First-principles data

cubic BRh3Zr in Pm-3m | DFT-r2SCAN | density ρ 9.82 g/cm3 | E_compound − E_competing phases 36 meV/atom | cohesive energy per atom 6.44 eV atom⁻¹ | N(EF) 0.02 per eV per atom
tetragonal AlCrPt6 in P4/mmm | DFT-r2SCAN | density ρ 17.54 g/cm3 | E_compound − E_competing phases 17 meV/atom | cohesive energy per atom 5.66 eV atom⁻¹ | N(EF) 1.08 per eV per atom
double perovskite CaO6Sr2W in P21/c | DFT-r2SCAN | density ρ 5.93 g/cm3 | E_compound − E_competing phases -38 meV/atom | cohesive energy per atom 6.13 eV atom⁻¹
triclinic AsBiZn in P1 | r2SCAN+rVV10 | density ρ 7.82 g/cm3 | E_compound − E_competing phases 212 meV/atom | cohesive energy per atom 2.34 eV atom⁻¹ | N(EF) 0.29 per eV per atom